SnPbSSe, sheet, +2.25% biaxial strain in its plane | LDA | mean nearest-neighbour (NN) spacing: 2.630 Å | geometric thickness (center to center of the outermost atoms): 2.718 Å | minimum distance from Sn to its nearest neighbors: 2.543 Å | first-shell Sn bond distance (max.): 2.543 Å